Ba3Os2O9 (space group R3m); DFT (PBE); net magnetic moment μ 0.00 μ_B/atom
Li3Ta4S8 (space group P-3m1); DFT (r2SCAN); net magnetic moment μ 0.00 μ_B/atom